Al$_{2}$Pt (Fm$\bar{3}$m, no. 225), at the lattice parameters of PtIn$_{2}$ by PBE → electronic density of states near the Fermi level (within about 0.2 eV) 0.471 states/eV per atom, average v$_{F}$ 9.065 10⁵ m/s
AlIn$_{2}$As$_{3}$ (I$\bar{4}$m2, no. 119), at the lattice parameters of In$_{2}$AlP$_{3}$ by PBEsol → avg. NN distance r$_{NN}$ 2.459 Å, average distance from the As site to its 4 nearest neighbors 2.484 Å
TaNbCN (R3m) by PBEsol → electronic density of states near the Fermi level (within about 0.2 eV) 0.297 states/eV per atom, average v$_{F}$ 7.866 10⁵ m/s
SnMnCaO$_{4}$ (Imma, no. 74), uniaxial [100] strain of +1% by PBE → magnetic moment 0.71 μB/atom
K$_{3}$Sb (P6$_{3}$/mmc, no. 194) by PET-OMAD-S (machine-learned potential) → minimum optical phonon frequency ω$_{min}$ at the Γ point (imaginary modes negative) 35.27 1/cm
MoWTe$_{4}$ (P$\bar{6}$m2, no. 187) by rev-vdW-DF2 → G$_{H}$ 32.06 GPa, modulus of elasticity (Hill average) 76.00 GPa, elastic modulus C$_{11}$ 129.6 GPa, elastic modulus C$_{12}$ 28.65 GPa, elastic modulus C$_{13}$ 11.86 GPa
Ti$_{2}$WNbO$_{8}$ (Cm, no. 8) by LDA → electronic density of states near the Fermi level (within about 0.4 eV) 0.174 states/eV per atom
Fe$_{2}$CdO$_{4}$ (I4$_{1}$/amd, no. 141) by PBE+U → magnetic moment 0.00 μB/atom